Computed values

When CaAl2Si2-type BaMg2As2 is calculated with r2SCAN+rVV10, the vibrational Helmholtz free energy at 50 K is 31 meV atom⁻¹, the vibrational Helmholtz free energy at 100 K is 27 meV atom⁻¹, the vibrational Helmholtz free energy at 200 K is 8 meV atom⁻¹, the vibrational Helmholtz free energy at 298 K is -22 meV atom⁻¹, the vibrational Helmholtz free energy at 600 K is -157 meV atom⁻¹ and the vibrational Helmholtz free energy at 1000 K is -396 meV atom⁻¹.

We ran r2SCAN+rVV10 on Mg2HgZn2Se5 [I-4m2] (at 300 K) and found that its ω at 50% κ_ph accumulation is 62 cm^-1 and its ω at 90% κ_ph accumulation is 109 cm^-1.

When electrons in the conduction band of scheelite-type ThGeO4 is calculated with r2SCAN + SOC, the maximum S²σ/τ at 300 K is 12 ×10¹⁰ W/(m K² s), the maximum S²σ/τ at 600 K is 22 ×10¹⁰ W/(m K² s) and the maximum S²σ/τ at 900 K is 29 ×10¹⁰ W/(m K² s).

When C9H7NO4Zn [C2/c] is calculated with r2SCAN+rVV10, the average self-force constant of N is 637 N/m, the average self-force constant of H is 227 N/m, the average self-force constant of Zn is 156 N/m, the average self-force constant of C is 806 N/m and the average self-force constant of O is 419 N/m.

When CuNiF4 [P2_1/c] (T = 600 K) is calculated with r2SCAN+U, the median mean free path Λ of thermal energy carriers is 6.6 nm, the thermal-conductivity-weighted median phonon group velocity is 2.7 km/s and the median lifetime of heat-carrying phonons is 2.1 ps.

We ran r2SCAN on Ga3AlN4 [Cm] and found that its static k value is 9.4.

We ran r2SCAN + SOC on rhombohedral Bi2Se3 [R-3m] (remark: The undoped crystal's own electrons and holes change the coefficient by 10 μV/K or more up to 10¹⁸ per cm³ at 300 K, up to 10¹⁹ at 600 K and up to 10²⁰ at 900 K, and the second set's often at heavier doping and lower temperature too. Those values, of which some even have their sign reversed, hang on the gap, and on giving electrons and holes the same relaxation time. r2SCAN usually makes a gap too narrow. HSE06 gives these bands a gap of 0.09 eV) and found that its equilibrium electron-hole pair density of the undoped crystal at 300 K is 4.7e+17 cm⁻³, its equilibrium electron-hole pair density of the undoped crystal at 600 K is 4.6e+18 cm⁻³ and its equilibrium electron-hole pair density of the undoped crystal at 900 K is 1.8e+19 cm⁻³.

When electrons in the conduction band of TlVO2(SO4)·3H2O [P2_1] is calculated with r2SCAN + SOC (remark: The electrons are so heavy that they may hop rather than move in bands, which the calculation assumes), the S (900 K, doping 1e+18 cm⁻³) is -798 μV/K, the S (900 K, doping 1e+19 cm⁻³) is -600 μV/K, the S (900 K, doping 1e+20 cm⁻³) is -401 μV/K and the S (900 K, doping 1e+21 cm⁻³) is -196 μV/K.

We ran r2SCAN on SrCaZnN2 [I4mm] and found that its wavenumber of the most intense infrared band is 653 cm^-1, its intensity of the strongest infrared line is 1270 km/mol, its infrared intensity sum is 4263 km/mol and its highest polar LO phonon frequency is 784 cm^-1.

We ran r2SCAN on ScNbCo2Bi2 [Pmn21] and found that its Co a-axis RMS displacement at 298 K is 0.070 Å, its r.m.s. amplitude of vibration of cobalt parallel to the b axis at 298 K is 0.069 Å, its rms vibrational amplitude of cobalt in the c direction at 298 K is 0.069 Å, its Bi a-axis RMS displacement at 298 K is 0.067 Å, its r.m.s. amplitude of vibration of bismuth parallel to the b axis at 298 K is 0.067 Å and its rms vibrational amplitude of bismuth in the c direction at 298 K is 0.066 Å.

We ran r2SCAN on SrAl2Sb2O7 [R32] (T = 300 K) and found that its ω at 50% κ_ph accumulation is 47 cm^-1 and its ω at 90% κ_ph accumulation is 120 cm^-1.

We ran r2SCAN+U+rVV10 on CrF5 [Pbcm] and found that its maximum phonon frequency is 855 cm^-1, its highest LO phonon frequency at Γ is 855 cm^-1, its DOS-weighted average phonon frequency ω_av is 345 cm^-1, its Θ_D from the first moment of the phonon DOS is 663 K, its largest gap in the vibrational density of states (VDOS) is 161 cm^-1 and its zero-point energy is 64.2 meV atom⁻¹.

We ran r2SCAN+rVV10 and r2SCAN on ZnIn4P4S [R3m] and found that its position of the strongest Raman peak is 329 cm^-1, its percentage contribution of the strongest mode to the total integrated Raman intensity is 22, its scattering efficiency of the strongest Raman line is 850 ×10⁻⁹ per cm per sr, its combined scattering efficiency of all Raman-active modes is 3900 ×10⁻⁹ per cm per sr and its average electronic contribution to the dielectric constant is 8.71.

When YRh5 [P6/mmm] is calculated with r2SCAN, the percent expansion of the a axis for 1% volume expansion is 0.37 and the axial strain ε_c (%) at a volume strain of 1% is 0.26.

We ran r2SCAN on Zr5S8 [R-3m] and found that its pressure dependence ∂ν_i/∂P of the highest-frequency vibration is 8.5 cm-1/GPa, its −∂ln ν/∂ln V for the topmost phonon mode is 1.66, its minimum Grüneisen coefficient of vibrational modes with wavenumbers of at least 50 cm-1 is 0.4 and its bulk modulus (K) is 74 GPa.

We ran r2SCAN on Ag2CdZn3Ga2S8 [P1] and found that its vibrational Helmholtz free energy at 50 K is 36 meV atom⁻¹, its vibrational Helmholtz free energy at 100 K is 32 meV atom⁻¹, its vibrational Helmholtz free energy at 200 K is 13 meV atom⁻¹, its vibrational Helmholtz free energy at 298 K is -16 meV atom⁻¹, its vibrational Helmholtz free energy at 600 K is -147 meV atom⁻¹ and its vibrational Helmholtz free energy at 1000 K is -378 meV atom⁻¹.